Computed values

compound & space group & theory & electron occupation of the 4p subshell per gallium atom & mean energy of the filled gallium 4p states measured from the valence band edge [eV] & electron occupation of the 5s subshell per antimony atom & mean energy of the filled antimony 5s states measured from the valence band edge [eV] & electron occupation of the 5p subshell per antimony atom & mean energy of the filled antimony 5p states measured from the valence band edge [eV] \\
\hline
titanium platinum gallium antimonide (Ti$_2$Pt$_2$GaSb) & I$\bar{4}$2d, tetragonal & DFT (r2SCAN) & 2.6 & -2.41 & 1.6 & -10.13 & 3.7 & -3.73 \\